Crystal & Symmetry & Case & Method & Remark & Result \\
\hline
MoN & Pnma & one C atom captured by the Mo monovacancy, C coordinated by 1 N, host N off-site, including the vacancy formation energy, C supplied by CH₄ with H₂ given off, μ_Mo of elemental Mo & r2SCAN & not checked against measurements; the defect's cell may have distorted, which slightly raises its energy & solution energy (without zero-point energy) 4.86 eV; solution energy (with zero-point energy) 4.33 eV \\
MoP & P6̄m2 & Cdᵢ & optB86b-vdW on r2SCAN geometries & not checked against measurements; it pushes an atom of P off its site & solution energy (against bulk Cd) 7.77 eV \\
TiSi₂ & Cmcm & Irᵢ & optB86b-vdW on r2SCAN geometries & not checked against measurements & solution energy (against bulk Ir) 0.82 eV \\
non-crystalline Ga₂O₃ & - & one N2 molecule, lowest-energy interstitial site of one cell, centre 2.36 Å from the nearest pristine host atom, shortest contact with the host N···O 2.37 Å & rev-vdW-DF2 on r2SCAN+rVV10 geometries & not checked against measurements; a learned potential made the glass & solution energy (from the free gas, negative if bound) 1.01 eV \\
PtAl₂ & Fm3̄m & Sc_Pt, Δμ_i ≤ 0 and vacancy E_f ≥ 0 as the only bounds on the rich limits, no limits from other compounds & RPBE on r2SCAN geometries & not checked against measurements & solution energy (Pt-rich, Sc from bulk Sc) 3.94 eV; solution energy (Al-rich, Sc from bulk Sc) 1.30 eV \\
single Rh impurity atom in glassy SiOₓ with x = 1.5 & - & -1 charge state, Fermi level at the middle of the gap, averaged over supercells using the most stable site in each & r2SCAN & not checked against measurements; the glass is a bond-switching model & solution energy (against bulk Rh) 1.39 eV; solution energy (against a free Rh atom) -4.01 eV \\
ScAl & Pm3̄m & In_Sc & PBEsol on r2SCAN geometries & not checked against measurements & solution energy (against bulk In and bulk Sc) 1.26 eV \\
VSi₂ & P6₂22 & one O atom captured by the V monovacancy, V vacancy creation plus O insertion beside 3 Si, chemical potentials set by O₂ gas and pure vanadium & r2SCAN & not checked against measurements & solution energy (without zero-point energy) 1.65 eV; solution energy (with zero-point energy) 1.68 eV \\
TiC & Fm3̄m & Pᵢ, minimum-energy P_C kick-out configuration, P adjacent to 1 C and 6 Ti, C host atoms displaced from lattice sites, P delivered from PH₃ with release of H₂ & r2SCAN+rVV10 on rescaled r2SCAN geometries & not checked against measurements; the lowest interstitial has a host atom off its site, which may take a high barrier to reach; in the undisturbed crystal it would dissolve less, bind to vacancies more strongly and perhaps move faster & solution energy (without zero-point energy) 4.10 eV; solution energy (with zero-point energy from r2SCAN) 3.94 eV \\
Ni3Si & Pm-3m & Cl trapped at a vacancy of Si, Cl next to 12 Ni, including the vacancy's formation, Cl taken from HCl with release of H2, removed Si referred to the pure element & r2SCAN+rVV10 on rescaled r2SCAN geometries & not checked against measurements & solution energy (without zero-point energy) 5.41 eV; solution energy (with zero-point energy from r2SCAN) 5.39 eV \\
amorphous Nb2O5 & - & one Kr atom, at one cell's lowest site, centred 2.72 Å from the nearest atom of the undisturbed glass, closest contact Kr to O 2.92 Å & PBE0-D3(BJ) on r2SCAN+rVV10 geometries & not checked against measurements; a learned potential made the glass & solution energy (from the free gas, negative if bound) 0.32 eV \\
MoC & P6̄m2 & Ni_Mo, Δμ_i ≤ 0 and vacancy E_f ≥ 0 as the only bounds on the rich limits, no limits from other compounds & optB86b-vdW on r2SCAN geometries & not checked against measurements & solution energy (Mo-rich, Ni from bulk Ni) 3.02 eV; solution energy (C-rich, Ni from bulk Ni) 2.57 eV \\
Ti₃SiC₂ & P6₃/mmc & Gaᵢ & r2SCAN & not checked against measurements; it pushes an atom of Si off its site & solution energy (against bulk Ga) 1.06 eV \\
Mo₃Si & Pm3̄n & Ti_Si & optB86b-vdW on r2SCAN geometries & not checked against measurements & solution energy (against bulk Ti and bulk Si) 1.14 eV \\
Ta₄N₃ & I4/mmm & In_N, vacancy-ordered rock-salt structure, lowest-energy inequivalent site & RPBE on r2SCAN geometries & not checked against measurements & solution energy (against bulk In and N2) 9.73 eV \\
NbC & Fm3̄m & Pd_C & optB86b-vdW on r2SCAN geometries & not checked against measurements & solution energy (against bulk Pd and diamond) 3.09 eV \\